DFT results

| compound | system | method | remark | result |
|---|---|---|---|---|
| amorphous HfO₂ with 6.7×10¹⁴ OH/cm² | reaction [C2H3O2]* + Hf(OtBu)4 → OtBu* + [C2H3O2]Hf(OtBu)3* (Hf(OtBu)4 = tetrakis(tert-butoxo)hafnium) at a full inhibitor layer of acetic acid (bound by AcOH + OH* → C2H3O2* + H2O; 6.7 per nm²), less one molecule per cell,, simulation cell cross-section 1.19 nm² | optB88-vdW//r2SCAN+rVV10 | not checked against measurements; from a constrained structure, not a true saddle; one patch of a glass that a learned potential made; other bonds change too | transition-state energy referenced to the reactants at infinite separation 0.35 eV |
| a-SiBCN containing 8 at.% H (Si₂₈B₂₄N₅₄C₈H₁₀ cell) | reaction B-C + NH3 → B-NH2 + H-C of one molecule with one B-C bond, at one representative 1.57 Å B–C bond, attacked B coordinated by 2 N and 1 C, leaving C by 2 B and 2 Si at 108°, 113° and 114° to that bond | r2SCAN+rVV10 | barely checked against measurements; the glass is a bond-switching model; this glass's gap and easiest reactions may be those of defects; probably about 0.2 eV too low, to judge by coupled cluster on molecules | barrier height ΔE‡ relative to the infinitely separated molecule and glass 1.76 eV; energy barrier relative to the most stable pre-reaction complex at the bond 2.08 eV |
| borophosphosilicate glass (BPSG) with 3 B and 2 P atoms per 14 Si atoms (Si₂₈B₆P₄O₇₅ cell) | reaction P-O + H2 → P-H + H-O of one molecule with one P-O bond, at one 1.58 Å bond of the attacked PO4 unit, selected for low transition-state energy, the leaving O bridging 1 P and 1 Si at an angle of 122° | PBE0-D3(BJ) on r2SCAN+rVV10 geometries | barely checked against measurements; the glass is a bond-switching model; probably about 0.2 eV too low, to judge by coupled cluster on molecules; the highest of 3 saddles; the H passes by way of another atom; a higher saddle may lie on the way | barrier height ΔE‡ relative to the infinitely separated molecule and glass 0.91 eV; energy barrier relative to the most stable pre-reaction complex at the bond 0.98 eV |
| methylated amorphous SiO2 (a model of SiOCH), with 2.8 Si-CH3 and 1.4 OH per nm² | reaction O-H* + Ru(cymene)(chd) → O-Ru(chd)(cymene·H)* (Ru(cymene)(chd) = (1,3-cyclohexadiene)(p-cymene)ruthenium) at a full inhibitor layer of acetic acid (bound by AcOH + OH* → C2H3O2* + H2O; 0.7 per nm²), 1.45 nm² cell | HSE06-D3(BJ)//r2SCAN+rVV10 | not checked against measurements; an unconfirmed saddle; one patch of a glass that a learned potential made; the slab may have a lower form | transition-state energy referenced to the reactants at infinite separation 1.49 eV; ΔE‡ (from the adsorbed state) 2.38 eV; TS energy on the inhibited surface relative to that on the uninhibited surface, each at its best site 0.65 eV |
| clean copper (111) surface | reaction [C2H3O2]* + AlMe3 → Me* + [C2H3O2]AlMe2* (AlMe3 = trimethylaluminium) at a full inhibitor layer of acetic acid (bound by AcOH → C2H3O2* + ½ H2; 6.7 per nm²), simulation cell cross-section 1.48 nm² | optB88-vdW//r2SCAN+rVV10 | not checked against measurements; the top may be a constrained point on the way into the layer | transition-state energy referenced to the reactants at infinite separation -0.04 eV |
| a-SiC:H with 42 at.% H (modeled as Si₄₀C₄₄H₆₀) | reaction Si-H + HCl → Si-Cl + H2 of one molecule with one Si-H bond, at one 1.49 Å bond picked for a low transition state and for a low product, with the attacked Si bonded to 1 H and 3 C, and the leaving H to 1 Si | rev-vdW-DF2 on r2SCAN+rVV10 geometries | barely checked against measurements; the glass is a bond-switching model; probably about 0.2 eV too low, to judge by coupled cluster on molecules | barrier height ΔE‡ relative to the infinitely separated molecule and glass 0.67 eV; energy barrier relative to the most stable pre-reaction complex at the bond 0.56 eV |
| clean ruthenium (0001) surface | reaction Hf(NMe2)4 → C8H23HfN4* + H* (by C-H scission; Hf(NMe2)4 = tetrakis(dimethylamido)hafnium) at a full inhibitor layer of hexafluoroacetylacetone (enol) (bound by Hhfac → C5HO2F6* + ½ H2; 2.5 per nm²), less one molecule per cell,, simulation cell cross-section 1.57 nm² | rev-vdW-DF2//r2SCAN+rVV10 | not checked against measurements | transition-state energy referenced to the reactants at infinite separation -1.17 eV; ΔE‡ (from the adsorbed state) 0.18 eV; TS energy on the inhibited surface relative to that on the uninhibited surface, each at its best site 1.66 eV; ΔE_r for forming the adsorbed products from the non-interacting reactants -1.68 eV |
| pristine (100) surface of TiN | reaction MoCp2H2 → C10H11Mo* + H* (by C-H scission, with the H going to the surface's N; MoCp2H2 = bis(cyclopentadienyl)dihydridomolybdenum), simulation cell cross-section 1.16 nm² | rev-vdW-DF2//r2SCAN+rVV10 | r2SCAN+rVV10 missed its lab check on barriers; a higher saddle may lie on the way; crowded by its periodic images | transition-state energy referenced to the reactants at infinite separation -0.55 eV |
| bare W(110) | reaction Mo(MeCp)(CO)2(NO) → O* + C8H7MoNO2* (Mo(MeCp)(CO)2(NO) = dicarbonyl(methylcyclopentadienyl)(nitrosyl)molybdenum) at a full inhibitor layer of butanethiol (bound by BuSH → C4H9* + S* + ½ H2; 2.7 per nm²), 1.48 nm² cell | rev-vdW-DF2//r2SCAN+rVV10 | not checked against measurements; its electronic state is in doubt; the inhibitors move aside, over an unknown barrier; the top may be a constrained point on the way into the layer | transition-state energy referenced to the reactants at infinite separation 0.18 eV |
| amorphous Si3N4 with 4.3 NH2 and 4.3 NH per nm² | reaction N-H* + Ru(tmm)(CO)3 → N-Ru(CO)3(tmm·H)* (Ru(tmm)(CO)3 = tricarbonyl(trimethylenemethane)ruthenium), 1.16 nm² cell | HSE06-D3(BJ)//r2SCAN+rVV10 | r2SCAN+rVV10 missed its lab check on barriers; its edge-sharing tetrahedra may be unusually reactive; one patch of a glass that a learned potential made; the reference surface relaxed to a lower form; the saddle may be that of another motion; the slab has a lower form | transition-state energy referenced to the reactants at infinite separation 0.35 eV |
| amorphous Ta₂O₅ with 4.7×10¹⁴ OH/cm² | reaction O-[C4H12NSi]* + MoO2Cl2 → O-MoO2Cl* + [C4H12NSi]Cl at a full inhibitor layer of bis(dimethylamino)dimethylsilane (bound by SiMe2(NMe2)2 + H* → SiC4H12N* + C2H7N; 3.1 per nm²), less one molecule per cell,, simulation cell cross-section 1.27 nm² | HSE06-D3(BJ)//r2SCAN+rVV10 | not checked against measurements; one patch of a glass that a learned potential made; the slab has a lower form | transition-state energy referenced to the reactants at infinite separation 0.91 eV; ΔE‡ (from the adsorbed state) 1.48 eV; ΔE_r for forming the adsorbed products from the non-interacting reactants -0.20 eV; net reaction energy with reactants and products at infinite separation -0.15 eV |
| amorphous Al₂O₃ with 7.2×10¹⁴ OH/cm² | reaction OH* + PhCOOH → C7H5O2* + H2O (PhCOOH = benzoic acid), simulation cell cross-section 1.11 nm² | ωB97M-V//r2SCAN+rVV10 | r2SCAN+rVV10 missed its lab check on barriers; a lower path may exist; an unconfirmed saddle; one patch of a glass that a learned potential made; the slab has a lower form | transition-state energy referenced to the reactants at infinite separation -1.15 eV |
| organosilicate glass (SiCOH) with two methyl groups to three Si (modelled as Si27C18O45H54) | reaction Si-O + NH3 → Si-NH2 + H-O of one molecule with one Si-O bond, at one 1.63 Å bond picked as typical, with the attacked Si bonded to 3 O and 1 C, and the leaving O to 2 Si at an angle of 148° to the bond | r2SCAN on r2SCAN+rVV10 geometries | barely checked against measurements; the glass is a bond-switching model; probably about 0.2 eV too low, to judge by coupled cluster on molecules | barrier height ΔE‡ relative to the infinitely separated molecule and glass 1.93 eV; energy barrier relative to the most stable pre-reaction complex at the bond 1.91 eV |
| hydroxylated m-ZrO₂(1̄11), bridging OH coverage 4.5 nm⁻² | reaction O-H* + Ru(EtCp)2 → O-Ru(EtCp)* + EtCpH (Ru(EtCp)2 = bis(ethylcyclopentadienyl)ruthenium) at a full inhibitor layer of butylphosphonic acid (bound by BuPO3H2 + OH* → PC4H10O3* + H2O; 4.5 per nm²), simulation cell cross-section 1.33 nm² | r2SCAN+rVV10 | not checked against measurements; from a constrained structure, not a true saddle; the reference layer relaxed to a lower form | transition-state energy referenced to the reactants at infinite separation 9.16 eV; ΔE‡ (from the adsorbed state) 9.97 eV; TS energy on the inhibited surface relative to that on the uninhibited surface, each at its best site 8.37 eV |
| clean molybdenum (110) surface | reaction InCp → C5H4In* + H* (by C-H scission; InCp = (cyclopentadienyl)indium), simulation cell cross-section 1.12 nm² | RPBE//r2SCAN+rVV10 | r2SCAN+rVV10 missed its lab check on barriers; a higher saddle may lie on the way | transition-state energy referenced to the reactants at infinite separation -0.47 eV |